DFT results

When tetragonal Sr<sub>2</sub>ZrPbO<sub>6</sub> [No. 99] is calculated with GGA-PBE (remark: doubtful: it includes the strain energy of another functional's geometry), the energy difference ΔE with respect to the Amm2 phase is -1.45 meV atom⁻¹. We ran TPSS on GeTeO4 [Cmmm] (remark: doubtful: it includes the strain energy of another functional's geometry) and found that its ΔH<sub>f</sub> is -1.1 eV per atom.